As1 Fe2 Ga1 [P21], (100) surface plane, slab thickness = 13.6 Å; DFT-PBE (remark: doubtful: it includes the strain energy of another functional's geometry); E_surf 1.66 J/m²
ordered Ga0.5Al0.5N [P4/mmm], (110) surface plane, slab thickness = 18.6 Å; DFT-PBEsol; E_surf 1.22 J/m²
ordered Cd0.5Zn0.5Te [P3m1], (11-20) surface plane, slab thickness = 4.4 Å; PET-MAD-S 1.6 (machine-learned potential); E_surf 0.23 J/m²
Ni1 Te2 Zn1 [P-3m1], (10-10) surface plane, slab thickness = 3.7 Å; PET-OMat-S (machine-learned potential); E_surf 0.26 J/m²
monoclinic Cu2GeS3 [Cc], (010) surface, 5.7 Å film; DFT-PBE; E_surf 0.35 J/m²
CuPt-ordered InAs0.5Sb0.5 [R3m], (11-20) surface plane, slab thickness = 8.9 Å; MACE-MPA-0 (machine-learned potential); E_surf 0.39 J/m²
PbF2 [P41212], (001) surface, 8.0 Å film; DFT (r2SCAN); E_surf 0.32 J/m²
ordered In0.8Ga0.2Bi [I-4m2], (100) surface plane, slab thickness = 7.2 Å; WC (remark: doubtful: it includes the strain energy of another functional's geometry); E_surf 0.37 J/m²
layered hexagonal aluminum nitride, (0001) surface plane, slab thickness = 18.8 Å; PET-OMat-S (machine-learned potential); E_surf 0.75 J/m²
rock-salt indium nitride [Fm-3m], (001) surface plane, slab thickness = 9.3 Å; WC (remark: doubtful: it includes the strain energy of another functional's geometry); E_surf 0.93 J/m²
Cd1 Mg2 O4 Zn1 [R3m], (11-20) surface plane, slab thickness = 6.2 Å; DFT-PBE; E_surf 1.25 J/m²
Pb1 S2 Sn1 [Pmc21], (110) surface plane, slab thickness = 5.9 Å; DFT-PBE; E_surf 0.12 J/m²
Au2 Mn1 [I4/mmm], (001) surface plane, slab thickness = 13.0 Å; PET-OMat-S (machine-learned potential); E_surf 1.17 J/m²
L12 La3In [Pm-3m], (111) surface plane, slab thickness = 8.8 Å; DFT-PBE; E_surf 0.75 J/m²
Ta2VC3 [Immm], (001) surface, 9.3 Å film; DFT (r2SCAN) (remark: doubtful: it includes the strain energy of another functional's geometry); E_surf 3.58 J/m²
ordered AlP0.5As0.5 [Pmn21], (100) surface plane, slab thickness = 9.9 Å; WC (remark: doubtful: it includes the strain energy of another functional's geometry); E_surf 0.89 J/m²